Computed values

monoclinic Ni<sub>2</sub>AuCu<sub>8</sub> (C2/m) was studied in EAM (force field), where its Hill-averaged shear modulus G<sub>H</sub> equals 40.83 GPa, its isotropic Young's modulus in the Voigt–Reuss–Hill (VRH) scheme equals 109.2 GPa, its polycrystalline Poisson's ratio ν (Hill average) equals 0.338, its polycrystalline longitudinal sound velocity equals 4.032 km/s, its polycrystalline transverse sound velocity equals 1.996 km/s and its θ<sub>D</sub> from elastic constants equals 290.4 K. Within DFT-PBEsol, tetragonal RhPt<sub>4</sub>Al<sub>5</sub> (P4/m) is found to have a bulk modulus B of 194 GPa.